## cubic TaAlMgSrO6 [F-43m]
HSE06@PBE results
computed band gap: 3.49 eV